Computed values

Crystal & Method & Remark & Standard deviation over sites beside voids of the lowest single-hop barrier (charge 0, N2 moves to another place) [eV] \\
\hline
an interstitial N2 molecule in amorphous Ga-Zn oxide (Ga:Zn = 2:1) & HSE06 & a learned potential made the glass; not checked against measurements; a lower hop is often missed; one hop doesn't show how mobile it is & 0.52 \\